Computed values

optB88-vdW//r2SCAN+rVV10 run on amorphous HfO2 with 6.7 OH/nm², HfCl4 adsorbed on a full inhibitor layer of pinacolborane (bound by HBpin + H* → BC6H12O2* + H2; 3.3 per nm²), less one molecule per cell,, 1.19 nm² cell (remark: not checked against measurements; it binds more strongly between the inhibitors; one patch of a glass that a learned potential made) finished: molecular adsorption energy (negative if bound) = -0.80 eV
optB88-vdW//r2SCAN+rVV10 run on TiN(111), with a full layer of O in the places of the next N, and H on one O in three, carrying the product of O-H* + Ru(EtCp)(NC4H4) → O-Ru(EtCp)* + pyrrole, H2 adsorbed, 0.93 nm² cell (remark: not checked against measurements; the precursor's own reaction is doubtful) finished: molecular adsorption energy (negative if bound) = -0.14 eV
HSE06-D3(BJ)//r2SCAN+rVV10 run on α-cristobalite SiO2(101) with 4.9 OCH3 per nm², HfCl4 adsorbed, 1.63 nm² cell (remark: not checked against measurements) finished: molecular adsorption energy (negative if bound) = -1.06 eV
RPBE//r2SCAN+rVV10 run on clean W(110) surface, H2O adsorbed on a full inhibitor layer of diethyl sulfide (bound by Et2S → C2H5S* + C2H5*; 2.7 per nm²), 1.48 nm² cell (remark: r2SCAN+rVV10 missed its lab check on layers' densities and losses; the reference surface relaxed to a lower form) finished: molecular adsorption energy (negative if bound) = 0.17 eV
r2SCAN+rVV10 run on clean Ru(0001) surface, RuO4 adsorbed on a full inhibitor layer of butyltrihydroxysilane (bound by Si(nBu)(OH)3 → SiC4H11O3* + ½ H2; 5.1 per nm²), 1.57 nm² cell (remark: not checked against measurements; the adsorbed precursor is ionized, so this holds only at about one per cell) finished: molecular adsorption energy (negative if bound) = -1.00 eV
optB88-vdW//r2SCAN+rVV10 run on clean Cu(111) surface, tetrakis(dimethylamido)hafnium adsorbed on a full inhibitor layer of butyltrihydroxysilane (bound by Si(nBu)(OH)3 → SiC4H11O3* + ½ H2; 5.4 per nm²), less one molecule per cell,, 1.48 nm² cell (remark: not checked against measurements; the reference layer relaxed to a lower form) finished: molecular adsorption energy (negative if bound) = -0.80 eV